Calculated properties

formula & system & theory & remark & result \\
\hline
CH$_{3}$CH$_{2}$OH* → CH$_{3}$CH$_{2}$O* + H* on ethylbenzene-precovered Mo(110) (1.7 molecules/nm²) & 1.75 nm² cell, PhEt: ethylbenzene & harmonic transition-state theory on rev-vdW-DF2 & this method missed its lab check on clean surfaces' barriers; the search may have missed a lower arrangement of the layer & log10 of the rate constant of the forward reaction in s⁻¹ at 200 °C 12.4; log10 of the rate constant of the forward reaction in s⁻¹ at 300 °C 12.4; log10 of the rate constant of the forward reaction in s⁻¹ at 400 °C 12.4; base-10 logarithm of the per-site reverse rate constant in s⁻¹ at 300 °C and unit coverages -1.7 \\
conversion of adsorbed Ru(acac)3 into adsorbed Ru(CH$_{3}$C(O)CHC(CH$_{2}$)O)(acac)2 plus adsorbed H on Ru(0001) covered beforehand with 15.7 Zn per nm² & 1.59 nm² cell, acac: acetylacetonate & harmonic transition-state theory on optB88-vdW//rev-vdW-DF2 & the same calculation in rev-vdW-DF2 missed its lab check on clean surfaces' barriers; may be too fast, as any rise to the separated fragments isn't counted & log10 of the rate constant of the forward reaction in s⁻¹ at 200 °C -0.9; log10 of the rate constant of the forward reaction in s⁻¹ at 300 °C 1.4; log10 of the rate constant of the forward reaction in s⁻¹ at 400 °C 3.0; log10 γ at 300 °C, γ = reaction probability per gas-surface collision -11.8 \\
reaction Al(CH$_{3}$)$_{2}$Cl* + ZrF$_{4}$* → Al(CH$_{3}$)$_{2}$ClF* + ZrF$_{3}$* on Al-terminated D023-ZrAl$_{3}$(110) & - & harmonic transition-state theory on RPBE//rev-vdW-DF2 & only an estimate, as no saddle converged; further bonds break past the saddle & log10 of the forward rate constant in site⁻¹ s⁻¹ at 200 °C and unit coverages -0.1; log10 of the forward rate constant in site⁻¹ s⁻¹ at 300 °C and unit coverages 2.3; log10 of the forward rate constant in site⁻¹ s⁻¹ at 400 °C and unit coverages 3.9; base-10 logarithm of the per-site reverse rate constant in s⁻¹ at 300 °C and unit coverages 2.5 \\
reaction Ir(EtCp)(CO)2* → Ir(EtCp)(CO)* + CO* on Ir(111) precovered with 7.4 O per nm² & 1.61 nm² cell & harmonic transition-state theory on r²SCAN+rVV10//rev-vdW-DF2 & the same calculation in rev-vdW-DF2 missed its lab check on clean surfaces' barriers; the saddle has no imaginary mode on a rigid slab; may be too fast, as any rise to the separated fragments isn't counted & log10 of the rate constant of the forward reaction in s⁻¹ at 200 °C 7.2; log10 of the rate constant of the forward reaction in s⁻¹ at 300 °C 8.1; log10 of the rate constant of the forward reaction in s⁻¹ at 400 °C 8.8; log10 of the reactive sticking coefficient at 300 °C, neglecting site blocking by the layer 0.0 \\
reaction RhCp(CO)2* → Rh(cyclo[CCHCHCHCH])(CO)2* + H* on Rh(211) precovered with 7.3 CO per nm² & 1.78 nm² cell & harmonic transition-state theory on optB88-vdW//rev-vdW-DF2 & the same calculation in rev-vdW-DF2 missed its lab check on clean surfaces' barriers; the barrier may be too high, as the path starts above the reactants' lowest state; may be too fast, as any rise to the separated fragments isn't counted & log10 of the rate constant of the forward reaction in s⁻¹ at 200 °C 2.8; log10 of the rate constant of the forward reaction in s⁻¹ at 300 °C 4.7; log10 of the rate constant of the forward reaction in s⁻¹ at 400 °C 6.1; log10 of the reactive sticking coefficient at 300 °C, neglecting site blocking by the layer 0.0 \\
reaction Co(tmeda)Cl* + AlH3Cl* → CoH(tmeda)Cl* + AlH2Cl* on Al/Co-terminated CoAl(110) & tmeda: tetramethylethylenediamine & harmonic transition-state theory on RPBE//rev-vdW-DF2 & a lower minimum lies just before the saddle; only an estimate, as no saddle converged & log10 of the forward rate constant in site⁻¹ s⁻¹ at 200 °C and unit coverages 13.0; log10 of the forward rate constant in site⁻¹ s⁻¹ at 300 °C and unit coverages 13.1; log10 of the forward rate constant in site⁻¹ s⁻¹ at 400 °C and unit coverages 13.1 \\
Mo(NH$_{3}$)(CO)$_{5}$* dissociation to Mo(NH$_{2}$)(CO)$_{5}$* and H* on the Mo/N termination of β-Mo$_{2}$N(001) & - & harmonic transition-state theory on RPBE//rev-vdW-DF2 & only an estimate, as no saddle converged & log10 of the rate constant of the forward reaction in s⁻¹ at 200 °C -7.8; log10 of the rate constant of the forward reaction in s⁻¹ at 300 °C -4.2; log10 of the rate constant of the forward reaction in s⁻¹ at 400 °C -1.6; base-10 logarithm of the per-site reverse rate constant in s⁻¹ at 300 °C and unit coverages -3.4 \\
elementary step Co(Me-amd)(ads) → Co(ads) + Me-amd(ads) on Co(0001) & Me-amd: N,N'-dimethylacetamidinate & harmonic transition-state theory on rev-vdW-DF2 & this method missed its lab check on barriers; the saddle has no imaginary mode on a rigid slab & log10 of the rate constant of the forward reaction in s⁻¹ at 200 °C 10.8; log10 of the rate constant of the forward reaction in s⁻¹ at 300 °C 11.1; log10 of the rate constant of the forward reaction in s⁻¹ at 400 °C 11.4; base-10 logarithm of the per-site reverse rate constant in s⁻¹ at 300 °C and unit coverages 10.6 \\